Q: What does transition-state theory on r2SCAN+rVV10 give for one triplet O2 molecule in glassy SnO2 (remark: not checked against measurements; a learned potential made the glass; the search can miss sites where the gas takes an electron or reacts; uncertain by an order of magnitude or more; a real film may be far more permeable; in some cells the gas is partly an ion, which semilocal DFT favours, or some of the gas's spin passes to the glass, or a lower path may be missing, or what the saddle joins is unconfirmed, or the barrier is only a lower bound for its path, or the top is approximate, as no saddle converged, or one of the path's saddles is unconfirmed, so the barrier may be too low)?
A: The log10 of the permeability in mol/(m s Pa) (dilute gas, 25 °C, median over 5 cells) is -78.9, the log10 of the permeability in mol/(m s Pa) (dilute gas, 200 °C, median over 5 cells) is -55.7 and the log10 of the permeability in mol/(m s Pa) (dilute gas, 400 °C, median over 5 cells) is -43.9.